crystal & system & theory & remark & ¹⁷O quadrupole coupling constant (C_Q) [MHz] & electric field gradient asymmetry parameter \\
\hline
a-InGaZnO$_{4}$ cooled at a rate of 270 × 10¹² K/s & O atom (bonded to 1 In, 1 Ga and 1 Zn; 2.72 Å from the defect) at an O vacancy (charge +2; the missing O was bonded to 2 In and 2 Zn; nearest metals In at 2.4 Å, Zn at 2.4 Å, In at 2.4 Å, Zn at 2.5 Å and Zn at 3.2 Å) & DFT (r2SCAN) & such values missed their lab check; a learned potential made the glass & 4.66 & 0.39 \\